{"compound": "cubic titanium mononitride", "space_group": "Fm-3m", "system": "In dissolved, element-rich limits at μi = μi(pure element) or where a vacancy formation energy reaches zero, other compounds neglected", "method": "r2SCAN", "remark": "this method missed its lab check; this route is in doubt", "equilibrium activation energy for diffusion by the N vacancy mechanism, relative to its most stable site (Ti-rich limit) [eV]": 6.59, "equilibrium activation energy for diffusion by the N vacancy mechanism, relative to its most stable site (N-rich limit) [eV]": 13.24}
{"compound": "hexagonal niobium mononitride", "space_group": "P-6m2", "system": "Ge dissolved, element-rich limits at μi = μi(pure element) or where a vacancy formation energy reaches zero, other compounds neglected", "method": "optB86b-vdW on r²SCAN geometries", "remark": "the same calculation in r2SCAN missed its lab check; this route is in doubt", "equilibrium activation energy for diffusion by the N vacancy mechanism, relative to its most stable site (Nb-rich limit) [eV]": 5.23, "equilibrium activation energy for diffusion by the N vacancy mechanism, relative to its most stable site (N-rich limit) [eV]": 12.56}